1. HfWS4 (space group P21), (100) surface, 11.3 Å film: WC electron affinity (EA) 4.9 eV
2. HfZrSnS6 (space group No. 146), two-dimensional (2D) nanosheet, N = 3 layers: r2SCAN+D3(BJ) cleaving energy 0.3 J/m2